Computed values

formula & symmetry & theory & result \\
\hline
PtCu2Be3 & #160 & linear response in PBEsol & total EPC strength 0.45 \\
ordered Hg0.5Zn0.5S2C2N2 & #82 & DFT-r2SCAN & ΔE_f 0.1 eV atom⁻¹ \\